Al2SbBi in Pm (Pm configuration, 56% heteroatomic pairs) was studied in DFT (PBEsol), where its relative energy taking the Pm atomic ordering with 44% unlike-species pairs as zero equals -1.071 meV per atom. Within TPSS, In2PAs in Pm (Pm configuration, 56% heteroatomic pairs) (remark: doubtful: it includes the strain energy of another functional's geometry) is found to have a relative energy taking the Pm atomic ordering with 44% unlike-species pairs as zero of -1.696 meV per atom.